First-principles data

free-standing (011) slab of polar orthorhombic (Pca21) HfO₂ with 8 cation layers, polar c axis, coverage of 3 HCl per 37 Å² on each face | r2SCAN+rVV10 (remark: not checked against measurements; it may have no barrier to the lower form; some molecules are loosely bound and turn easily; sensitive to the arrangement of H; only metastable) | vacuum level offset ΔE_vac (positive polar face minus negative polar face): -0.71 eV
bare Cu2O(111), C atom (bonded to 3 H and C) of intact adsorbed EtOH, coverage 0.81 per nm² | PBEsol ΔSCF on r2SCAN+rVV10 geometries (remark: not checked against measurements; another termination may be more stable; the surface is metastable, as it has a lower form; includes a rearrangement of the slab) | C 1s chemical shift relative to C bonded to 3 H and C in gas-phase EtOH: -0.47 eV
4H-SiC, B–Mg defect pair (B_Si–Mg_Si), Si(k) and Si(k) sites, total magnetization 2 μ_B (q = +1) and 3 μ_B (q = 0) | HISS (remark: the spin is unsure; this method missed its lab check) | trap level E_t − E_v (+/0): 0.49 eV | trap depth E_c − E_t (+/0): 3.20 eV
C (Fd-3m), diffusion of the Sb_C-Va_C complex, path: the lowest for long-range travel, charge -1 | r²SCAN (remark: depends on the cell's size; this method missed its lab check) | lowest principal value of the elastic dipole difference, saddle point minus orientation-averaged ground state (positive = expansive): -28.0 eV | intermediate principal value of the saddle-point elastic dipole tensor relative to the orientation-averaged ground state (positive = expansive): 29.0 eV | max. principal value of the migration dipole tensor, transition state minus orientational average of the ground state (> 0 for expansion): 49.7 eV
a shorted capacitor of polar (Pca21) Hf0.5Zr0.5O2 (001) between Ti-ended TiN(111) electrodes, 8 cation planes thick, ordered alloy, rock-salt TiN strained to fit the film, abrupt single-domain model, polarization counted from cubic fluorite, with Ru in place of the metal of the electrode's first plane at its top interface, polarized away from the top interface | TASK on r2SCAN+rVV10 geometries (remark: not checked against measurements; the film became distorted at an interface; the reference film became distorted at an interface) | ΔSBH_n (top interface, relative to unmodified): 0.50 eV
[Ru(H₂PO₄)₂(H₂O)₄]⁺(aq) = [Ru(H₂PO₄)₂(OH)(H₂O)₃](aq) + H⁺(aq), ligand, in any protonation state: phosphate | r2SCAN-D4/SMD//B3LYP-D4 with no outer waters and a literature proton hydration energy (remark: the same calculation in ωB97M-V/SMD missed its lab check; the method's mean absolute error on like measurements is 4.0 log units) | pK_a at 25 °C: 0.2
N₂H₄ decomposition (N₂H₄* → 2 NH₂*) on Ir(211) predosed with 1.6 EtCp per nm², in-plane cell area 1.82 nm² | harmonic transition-state theory on rev-vdW-DF2 (remark: this method missed its lab check on clean surfaces' barriers; any barrier to entering the layer is left out) | log10(reaction probability per collision from the gas) at 300 °C, site blocking by the layer ignored: 0.0
the reaction Si3H8* → SiH3SiH2* + SiH3* on Si-terminated CoSi2(111) precovered with 1.3 iPr-amd per nm², 1.49 nm² cell, iPr-amd: N,N'-diisopropylacetamidinate | rev-vdW-DF2 (remark: not checked against measurements) | reaction energy E_rxn, non-interacting separate adsorbates: -1.27 eV
the fifth transition state in the aqueous cleavage of the Si-N bond of SiF3-NHSi(NH2)3 (a cluster model of silicon nitride) by HF with H3O⁺, 3 further explicit waters, etchant at 1 mol/L, its parts already together, associative path; at this point: Si-N breaks | ωB97M-V/SMD//B3LYP-D4 | Wiberg bond order (WBO) of the silicon–nitrogen bond to the leaving group: 0.16 | IAO partial charge of the central Si: 2.00 e | charge of the departing N atom in the intrinsic atomic orbital basis: -0.99 e
surface decomposition of CH₃N(CH₂)CH₂CH₂N* to CH₂N(CH₂)CH₂CH₂N* + H* on the Al termination of Ni₂Al₃(10-11) | RPBE//rev-vdW-DF2 (remark: not checked against measurements) | reaction energy E_rxn, non-interacting separate adsorbates: -0.08 eV
hydroxylated α-Al₂O₃(0001) (15.3 bridging OH/nm²), Cl atom (bonded to Al; accepting an H bond from O; Cl-Al 2.15 Å; one of 2 alike) of intact adsorbed Al2Cl6, adsorbed at an areal density of 0.73/nm² | r2SCAN on r2SCAN+rVV10 geometries (remark: partly dissociated, with a bond stretched by over 18%) | ground-state QTAIM charge of Cl: -0.81 e | Cl Bader charge (core-hole state, incl. hole charge): 0.01 e | Bader electrons gained by the adsorbate upon core-hole creation (overestimates the charge transfer): 0.08 | peak-to-peak variation of the initial-state chlorine 2p3/2 shift among like atoms: 0.06 eV
Al₂SiO₅ in the amorphous state, reaction Si-O + H2 → Si-H + H-O of one molecule with one Si-O bond, one representative site: d(Si–O) = 1.64 Å, attacked Si neighbors 4 O, leaving O neighbors 1 Si + 2 Al, ∠Si–O–X = 128°, 132° from this bond | PBE0-D3(BJ) on r2SCAN+rVV10 geometries (remark: barely checked against measurements; a learned potential made the glass; other bonds change too; probably about 0.2 eV too low, to judge by coupled cluster on molecules; the search is unsure in glasses with a metal) | transition state energy E_TS (referenced to the free gas and pristine glass): 2.71 eV | transition-state energy above the molecule's lowest state beside the bond: 2.66 eV